We ran r²SCAN+rVV10 on Cs5Cu3I2Cl6 (Cmcm, #63) and found that its formation energy is -1.60 eV per atom.
We ran DFT-r2SCAN on Sc3CoAu2 (P4/mmm) and found that its elastic constant (C11) is 158 GPa, its elastic constant (C12) is 73.9 GPa, its elastic constant (C13) is 92.5 GPa, its elastic constant (C33) is 164 GPa, its elastic constant (C44) is 55.3 GPa and its elastic constant (C66) is 49.8 GPa.
When RbCr3O8 (C2/m) is calculated with GW (G0W0@r²SCAN), the theoretical least direct gap is 2.91 eV, the quasiparticle weight at valence top is 0.67 and the quasiparticle weight at conduction bottom is 0.69.
When SrCa2SnSe4 (P2/m) is calculated with r²SCAN+rVV10, the theoretical band gap is 2.01 eV.
When Pd8Bi4S (Pmm2) is calculated with DFT-r2SCAN, the volume is 19.0 Å³ per atom.
We ran DFT-r2SCAN on CsRbAuF6 (Cm) and found that its electron mass (along a) is 6.0 m_e and its electron mass (along b) is 10 m_e.
We ran DFT-r2SCAN on Li4BeN2 (R-3m) and found that its hole mass (in the ab plane) is 1.3 m_e and its hole mass (along c) is 2.2 m_e.
When YScCu (Pnma, #62) is calculated with DFT-r2SCAN, the field gradient Vzz (Cu) is 4.84 ×10²¹ V/m², the field gradient's asymmetry (Cu) is 0.79, the quadrupole coupling size (Cu) is 25.8 MHz and the highest NQR line (Cu) is 14.2 MHz.
We ran r²SCAN+rVV10 on KBe2NpBr8 (R-3, #148) and found that its sizes of spin moments (with spin-orbit coupling, Np) is 3.64 μB and its net spin moment (with spin-orbit coupling) is 3.88 μB per formula unit.
We ran DFT-r2SCAN on the 119Sn Mössbauer spectrum of HfNb6Sn6 (P6/mmm, #191) and found that its mean isomer shift against CaSnO3 or SnO2 is 1.78 mm/s.
When the 237Np Mössbauer spectrum of AcNp2F11 (Ibam) is calculated with DFT-r2SCAN, the isomer shift against NpAl2 (Np) is -6 mm/s.
We ran DFT-r2SCAN on La2Pt3Ge (Fmmm, #69) and found that its nearest neighbours (Pt–Ge) is 2.45 Å and its nearest neighbours (La–Pt) is 3.22 Å.
We ran DFT-r2SCAN on Co21Ge2B6 (Fm-3m, #225) and found that its magnetic moment is 0.85 μB per atom. Experiment gives it a saturation moment per atom of 0.406 μB (Cr23C6 type).
We ran r²SCAN+rVV10 on C7H7Cl5Ru (P-1, #2) and found that its distance to the next valence band is 0.06 eV.
We ran r²SCAN shifted to the HSE06 gap on CrTi3(PO4)6 (R3, #146) and found that its refractive index at long wavelengths is 2.34, its electronic permittivity is 5.49, its refractive index at 589 nm is 2.50, its birefringence at long wavelengths is 0.096, its birefringence at 589 nm is 0.100 and its onset of direct absorption at 1 per μm is 1.45 eV.
We ran r²SCAN+U on RbLuNiO3 (Cmcm, #63) and found that its mean Bader charge (Rb) is 0.85 e, its mean Bader charge (Lu) is 2.15 e, its mean Bader charge (Ni) is 1.11 e and its mean Bader charge (O) is -1.37 e.